Calculated properties

harmonic transition-state theory on rev-vdW-DF2 gives the reaction AlH2(Me-amd)* → AlH2* + Me-amd* on Al/Rh-terminated RhAl(110) (Me-amd: N,N'-dimethylacetamidinate) (remark: this method missed its lab check on barriers; only an estimate, as no saddle converged; further bonds break past the saddle) a log10 of the forward rate constant in s⁻¹ (200 °C) of -8.3, a log10 of the forward rate constant in s⁻¹ (300 °C) of -4.9, a log10 of the forward rate constant in s⁻¹ (400 °C) of -2.4, a log10 of the backward rate constant in s⁻¹ (300 °C, per site at unit coverages) of 5.1 and a log10 of the reaction probability per collision from the gas (300 °C) of 0.0.